r²SCAN+rVV10 predicts that a single Mo adatom on Mo(110) with Zr in a quarter of its top layer (remark: not checked against measurements; the added element's arrangement is assumed) has a minimum activation energy for surface diffusion by hopping of 1.870 eV.

RPBE predicts that a single Co adatom on Cu(100) under 3% of biaxial tension (remark: not checked against measurements) has a minimum activation energy for surface diffusion by hopping of 0.633 eV and an adatom–substrate atom exchange barrier of 0.426 eV.

r²SCAN+rVV10 predicts that a lone W adatom on an Zn-doped W(110) surface (1/4 of top-layer sites substituted) (remark: not checked against measurements; the added element's arrangement is assumed) has a minimum activation energy for surface diffusion by hopping of 1.851 eV.